Simulation summary

[PBE] barium zirconium titanium oxide (Ba2ZrTiO6) [P4/mmm, tetragonal], +1.5% (001) biaxial strain (remark: doubtful): hole mass (harmonic mean over directions) = 1.361 m_e
[PBE] CaFCl [P4/nmm, tetragonal], under biaxial strain of +1.5% in the (001) plane, other dimensions fixed (remark: doubtful): hole mass (harmonic mean over directions) = 1.925 m_e
[r2SCAN] gallium aluminum nitride (Ga3Al2N5) [R3m, rhombohedral]: hole mass (harmonic mean over directions) = 0.578 m_e
[WC] monoclinic NiP2 (remark: doubtful: the gap is so narrow that the bands may be inverted): hole mass (harmonic mean over directions) = 0.114 m_e
[r2SCAN] lanthanum scandium oxide (LaScO3) [P3m1, trigonal]: hole mass (harmonic mean over directions) = 1.960 m_e, elastic constant C11 = 190.9 GPa, elastic constant C12 = 155.4 GPa, elastic constant C13 = 78.21 GPa, elastic constant C33 = 136.9 GPa
[r2SCAN] lead hafnium tin oxide (Pb2HfSnO6) [P4mm, tetragonal]: hole mass (harmonic mean over directions) = 0.901 m_e
[r2SCAN] defect chalcopyrite HgGa2Se4, -3% (110) biaxial strain: hole mass (harmonic mean over directions) = 0.279 m_e, energy relative to the unstrained cell = 12.16 meV/atom, mean in-plane stress, positive in tension = -2.462 GPa
[r2SCAN+rVV10] molybdenum tungsten telluride (Mo3WTe8) [Imm2, orthorhombic], +2% (010) biaxial strain: hole mass (harmonic mean over directions) = 1.161 m_e, energy relative to the unstrained cell = 9.380 meV/atom, mean in-plane stress, positive in tension = 2.918 GPa
[PBE] PtP2SnSe6 [C2, monoclinic]: hole mass (harmonic mean over directions) = 1.891 m_e
[PBEsol] lead zirconium titanium oxide (Pb3ZrTi2O9) [Pm, monoclinic] (remark: doubtful): hole mass (harmonic mean over directions) = 0.513 m_e
[PBE] SrSc2HfO6 [Imm2]: hole mass (harmonic mean over directions) = 1.197 m_e
[PBEsol] Cd2Sb2O7 [Fd-3m], +3% uniaxial strain along [001] (remark: doubtful: the differences between the cells may be largely numerical noise or rounding): hole mass (harmonic mean over directions) = 2.594 m_e